Calculated properties

Formula  Case  Theory  Remark  log₁₀(D / cm² s⁻¹) at 100 °C for EF = E_CBM, including trapping at q = 0  log₁₀(D / cm² s⁻¹) at 200 °C for EF = E_CBM, including trapping at q = 0  log₁₀(D / cm² s⁻¹) at 300 °C for EF = E_CBM, including trapping at q = 0  log₁₀(D / cm² s⁻¹) at 400 °C for EF = E_CBM, including trapping at q = 0
V_O defect in amorphous InGaZnO₄ generated with a cooling rate of 270 K/ps  168-atom sample no. 4  r2SCAN + transition-state theory  a learned potential made the glass; not checked against measurements; corrected for the glass's own relaxation  -25.7  -20.5  -17.2  -14.8